1. AgZnHgGaS2Se2 (Cm): r2SCAN meta-GGA cell volume per atom 23.8 Å^3/atom
2. PbSnSe2(100) surface (No. 129), t_film = 6.5 Å: HISS E_vac − E_VBM 4.62 eV